Computed values

Within r2SCAN meta-GGA, the Mg atom at the [1-210]-axis symmetric tilt grain boundary on the (10-12) plane of hcp Ru (replacing ruthenium 1.3 Å from the grain-boundary plane, one solute atom for every 0.69 nm²) (remark: this method missed its lab check) is found to have a solute binding energy relative to a substitutional site in bulk Ru, negative if bound of -0.37 eV.